rock-salt BaTe (space group Fm-3m); hybrid DFT (HSE06); calculated min. direct gap: 2.74 eV; ρ: 5.03 g/cc [observed: density = 5.13 g/cm³ (298 K)]
Li4Ge(C6H4O2N)(C6H4O3N)3·4H2O (space group P1); r2SCAN+D4; modulus of rigidity: 8 GPa; Young's modulus: 22 GPa
Ca4Sc7ZrO16 (space group Pmc21), (001) surface; DFT (r2SCAN); γ_surf: 1.26 J m-2
TiRh3Ga2 (space group Cmme); DFT (r2SCAN); formation energy from the elements: -0.87 eV atom⁻¹
Fe3Pt5Al (space group C2), (001) surface, slab: large; BEEF-vdW, on RPBE's structures; E_ads(O) from BEEF-vdW: 0.77 eV
Li2GaAlO4 (space group R-3m); DFT (r2SCAN); bulk modulus K: 148 GPa
Bi8Ga14TiRuO36 (space group P2); r2SCANh; calculated band gap E_g: 1.72 eV
Ti2Si (space group I4/mcm); DFT (r2SCAN); mean E_vac for a set of vacancies: 3.18 eV
NbAg2 (space group Cmme); DFT (r2SCAN); ρ: 9.75 g/cc; E_hull (compound itself excluded from the hull): 61 meV/atom; energy of cohesion: 3.99 eV atom⁻¹; DOS at the Fermi level: 0.43 per eV per atom
PdAlTe2 (space group R-3m); r2SCAN+rVV10; total magnetic moment per atom: 0.00 μB per atom
Rb3ScAs2 (space group Ibam); DFT (r2SCAN); bulk modulus K: 18 GPa
BiTa8V7O40 (space group Cm); r2SCANh; formation energy from the elements: -2.70 eV atom⁻¹